| Crystal | Space group | System | Theory | Remark | Result |
|---|---|---|---|---|---|
| alpha-Al2O3 | R-3c | C on O's site next to F on O's site, charge +1, spin 1, about C1 symmetry, nucleus: O with 4 Al at 1.84 to 2.01 Å, 2.73 Å from the atom with the most spin | hybrid DFT (HSE06) | the ground state is unsure | principal ¹⁷O hyperfine value (smallest in size) -9.29 MHz; principal ¹⁷O hyperfine value (middle in size) -9.48 MHz; principal ¹⁷O hyperfine value (largest in size) -20.1 MHz; core-polarization part of the isotropic ¹⁷O hyperfine coupling 2.60 MHz |
| amorphous indium gallium zinc oxide with an atomic ratio of In:Ga:Zn = 10:1:1 | - | H atom (neighbours Ga at 1.64 Å (which has 3 O), Zn at 1.87 Å (4 O); nearest O at 2.70 and 2.71 Å) at an O vacancy holding two H (charge +2; as one H on metal and a hydroxyl; the missing O was bonded to 2 Ga and 1 Zn; nearest metals Ga at 1.8 Å, Zn at 1.9 Å, Ga at 2.8 Å, Ga at 3.2 Å and In at 3.5 Å) | DFT (r2SCAN) | such values missed their lab check, which had only other elements; a learned potential made the glass | quadrupole coupling C_Q of ²H 0.064 MHz; field-gradient asymmetry η 0.22 |